Computed values

Formula, Space group, Case, Method, Remark, Result
CaInVF₆, P312, "neutral Li interstitial, 27-atom supercell", PBEsol, -, largest shift of a host atom 0.295 Å
Sn₄Ge₃Si₃, Imm2, -, BLYP, doubtful: it includes the strain energy of another functional's geometry, formation energy 0.2 eV/atom
ZrRhCuSi₂, I4̄m2, -, BLYP, doubtful: it includes the strain energy of another functional's geometry, formation energy -0.5 eV/atom
ScCoBN, P4/nmm, "substitutional Bi impurity at the Sc site, site fraction 1/8", MACE-MPA-0 (machine-learned potential), -, substitution energy 6.4 eV
SrAl2Te4, P4/nbm, -, HSE06, -, theoretical band gap 2.2 eV
Sr₂Pt₄Si₃, I4̄m2, "(100) facet, 8.3 Å thick", r2SCAN, -, surface energy 1.1 J/m2
HfPdCuIn, F4̄3m, "(110) facet, 9.1 Å thick", r2SCAN, -, theoretical band gap 0.0 eV
TaSn4S5Se5, Cm, -, rVV10, -, density of states within about 0.4 eV of the Fermi level 0.175 states/eV per atom
Fe₂Co₃, R3̄m, "(101̄1) facet, 6.4 Å thick", MACE-MPA-0 (machine-learned potential), not the ground state, surface energy 2.4 J/m2
IrCo₈Ni₃, P3m1, "substitutional Mn impurity at the Ni site (site 3 of 3), Mn doping level: 11.1%", r2SCAN, -, lattice constant a 2.532 Å; lattice constant c 24.24 Å; mean distance from the doped site to its 12 nearest neighbours 2.527 Å; change in volume per atom 0.648 %
InAlTe₃, P2₁/c, "(010) facet, 12.2 Å thick", HSE03, -, theoretical smallest direct gap 1.407 eV
Sr5Mg, R32, -, r2SCAN, -, density of states within about 0.2 eV of the Fermi level 1.115 states/eV per atom